Crystal & Space group & System & Functional & Remark & Result \\
\hline
Zr5Ni4Al & P4/m & +1.6% uniaxial strain along [110], other dimensions held & PBEsol & - & near-Fermi-level density of states (DOS, window half-width ≈ 0.2 eV) 0.709 states/eV per atom; strain energy 2.422 meV atom⁻¹; tension-positive uniaxial stress 3.275 GPa \\
Ge2Ga2S5 & P-3m1 & -2.4% biaxial strain in the (0001) plane & rev-vdW-DF2 & - & near-Fermi-level density of states (DOS, window half-width ≈ 0.2 eV) 0.138 states/eV per atom; strain energy 9.865 meV atom⁻¹; average of the two in-plane principal stresses (tension taken as positive) -3.494 GPa \\
trigonal AlPbTe$_3$ & P$\bar{3}$1m, trigonal & - & rMS-RPBEl & - & near-Fermi-level density of states (DOS, window half-width ≈ 0.2 eV) 0.599 states/eV per atom \\
V5CuC2 & Immm & - & PBEsol & - & near-Fermi-level density of states (DOS, window half-width ≈ 0.2 eV) 0.758 states/eV per atom \\
LiYbCd & P-6m2 & -1.5% uniaxial strain along [11-20] & rMS-RPBEl & - & near-Fermi-level density of states (DOS, window half-width ≈ 0.2 eV) 0.673 states/eV per atom \\
Cs2O6RuSc & Fm-3m, No. 225 & - & r2SCAN & - & near-Fermi-level density of states (DOS, window half-width ≈ 0.2 eV) 0.490 states/eV per atom; polycrystalline shear modulus in the Voigt-Reuss-Hill approximation 60.68 GPa; polycrystalline Young's modulus (Hill) 157.7 GPa; elastic constant C$_{11}$ 181.1 GPa; elastic constant C$_{12}$ 105.9 GPa; elastic constant C$_{44}$ 83.65 GPa \\
orthorhombic Ti$_3$C$_2$N & Immm, orthorhombic & at a pressure of 6 GPa & revTPSS & - & near-Fermi-level density of states (DOS, window half-width ≈ 0.2 eV) 0.255 states/eV per atom \\
orthorhombic Re$_5$Fe$_3$ & Cmmm, orthorhombic & - & LDA & - & near-Fermi-level density of states (DOS, window half-width ≈ 0.2 eV) 0.943 states/eV per atom; polycrystalline shear modulus in the Voigt-Reuss-Hill approximation 175.9 GPa; polycrystalline Young's modulus (Hill) 456.7 GPa; Poisson's ratio (Voigt–Reuss–Hill average) 0.298; speed of sound (longitudinal, polycrystalline) 5.828 km s⁻¹; aggregate shear-wave velocity V$_S$ 3.126 km s⁻¹ \\
orthorhombic YNi$_2$Zn & Pmma, orthorhombic & - & PBEsol & - & near-Fermi-level density of states (DOS, window half-width ≈ 0.2 eV) 0.703 states/eV per atom \\
tetragonal Ta$_8$Ge & I4/mmm, tetragonal & - & PBEsol & - & near-Fermi-level density of states (DOS, window half-width ≈ 0.2 eV) 0.905 states/eV per atom \\
tetragonal InMn$_2$Rh$_3$ & P4/mmm, tetragonal & - & PBEsol+SOC & - & near-Fermi-level density of states (DOS, window half-width ≈ 0.2 eV) 0.617 states/eV per atom; largest on-site spin moment 3.419 μ_B; largest single-atom μ$_{orb}$ (magnitude) 0.028 μ_B \\
InPd6Te & P4/mmm & +2% uniaxial strain along [110] & PBEsol & - & near-Fermi-level density of states (DOS, window half-width ≈ 0.2 eV) 0.523 states/eV per atom; strain energy 2.436 meV atom⁻¹; tension-positive uniaxial stress 2.415 GPa \\
tetragonal AgAu$_5$P & P4/mmm, tetragonal & lattice fixed to that of MgAu$_5$P & PBEsol & - & near-Fermi-level density of states (DOS, window half-width ≈ 0.2 eV) 0.333 states/eV per atom \\
orthorhombic PbSnSe$_3$ & Amm2, orthorhombic & - & TASK & doubtful: the cells may differ in a second way, such as a distortion that only some of them made, so their differences needn't come from the stated change & near-Fermi-level density of states (DOS, window half-width ≈ 0.2 eV) 0.164 states/eV per atom \\
tetragonal PdNiInSn & P4mm, tetragonal & -3.6% strain along the [001] axis, no transverse cell relaxation & HSE06 & - & near-Fermi-level density of states (DOS, window half-width ≈ 0.2 eV) 0.250 states/eV per atom; mean magnitude of the group velocity on the Fermi surface 9.486 10⁵ m/s \\
monoclinic RuPd$_3$Ge$_4$ & Pm, monoclinic & (001) biaxial strain, ε = +2% & LDA & - & near-Fermi-level density of states (DOS, window half-width ≈ 0.2 eV) 0.411 states/eV per atom \\